Calculated properties

Rb3Y18Sn4Se17 (P1) by r2SCAN meta-GGA → bulk elastic modulus 59 GPa
Rb2BaAu4 (I-42d) by r2SCAN meta-GGA → elastic shear modulus 7 GPa, tensile modulus 19 GPa
GaHf3N2 (P63/mmc) by r2SCAN meta-GGA → net magnetic moment μ 0.00 μB per atom
FeNiPt2 (P4/mmm) by r2SCAN meta-GGA → mean atomic volume 13.5 Å³/atom
K3SbSe3(301) (P213) by r²SCAN+rVV10 → surface energy σ 0.35 J/m²
LaPdSe (P63/mmc) by GGA-PBEsol → formation energy per atom -1.28 eV atom⁻¹
Cs4TlPb2BiF12 (P-1) by PBE0 → mean atomic volume 23.2 Å³/atom
ErPd3Si2 (Imma) by r2SCAN meta-GGA (remark: 4f moments left out) → net magnetic moment μ 0.00 μB per atom
TiNiGe half-Heusler(100), spin polarization neglected by r²SCAN+rVV10 → surface energy σ 2.62 J/m²
TiRhSi (Pnma), (110) surface by r2SCAN meta-GGA → surface energy σ 2.41 J/m²
Al13O20 (C2/m) by r2SCAN meta-GGA → ρ 3.54 g/cm³, ΔE vs. competing phases 74 meV per atom, atomisation energy per atom 6.32 eV atom⁻¹
Si2H2S3 (Pnma) by HSE06+D3 → calculated E_gap 4.48 eV
KMgTeCl (P21/c) by DD-r²SCANH with spin-orbit coupling → DD-r²SCANH direct–fundamental gap difference E_g,dir − E_g 0.03 eV
Ge15P8Te4 (Pm-3n) by r²SCAN+rVV10 → elastic shear modulus 56 GPa, tensile modulus 138 GPa
CaGaAlSi (P-3m1) by r2SCAN meta-GGA → ρ 3.15 g/cm³, atomisation energy per atom 3.73 eV atom⁻¹, electronic density of states at the Fermi level N(E_F) 0.201 per eV per atom
Ba16HgPt7O24 (Amm2) by HSE06 hybrid DFT → calculated E_gap 1.36 eV